Computed values

Crystal; Symmetry; Case; Theory; Total magnetic moment per atom [μ_B/atom]
MnAs2O6; #162; ↑↑↓ spin order; MS1; 0.19
FePt4Ni4; I4/mmm; -0.8% uniaxial strain along [100]; vdW-DF2; 0.72
Co2Ti3O8; #12; -; PBEsol; 0.46
vanadium(III) chloride; #148; -; HSE06; 0.50
Fe4Pt3Pd2; #12; -; PBEsol; 1.50
tetragonal rutile vanadium dioxide; -; parallel spin configuration; WC; 0.33
A-type gadolinia; -; (11-20) plane strained biaxially by +1.6%; TASK; 2.80
ScMnAsO; #129; uudd state; r2SCAN; 0.00